RPBE ΔSCF on r2SCAN+rVV10 geometries gives a surface Ru atom (bonded to H and 9 Ru, and to Si of the adsorbate; 0.1 Å above the adsorbate-free surface's top heavy atom; one of 4 alike) beside reacted Si2H6 (split into H2Si2 (on Ru) and 4 × H (on Ru)) on pristine ruthenium (0001) substrate (areal coverage of 0.99 per square nanometer) (remark: its lab check passed, but had no case like this; other products may be lower) a core-level Ru 3d5/2 binding energy (from the Fermi level, calibrated to one measured line) of 279.64 eV and a core-level Ru 3d5/2 binding-energy shift (relative to the substrate's own line) of -0.36 eV.
r2SCAN ΔSCF on r2SCAN+rVV10 geometries gives a surface Ru atom (bonded to 6 Al and 4 Ru, and to Cl of the adsorbate; 0.1 Å above the adsorbate-free surface's top heavy atom; one of 2 alike) beside intact adsorbed SiHCl3 on pristine RuAl(110) (areal coverage of 1.00 per square nanometer) (remark: its lab check passed, but had no case like this; its calibration, in a metal, may not carry over; at best metastable, as a reacted form is lower) a core-level Ru 3d5/2 binding energy (from the Fermi level, calibrated to one measured line) of 278.68 eV.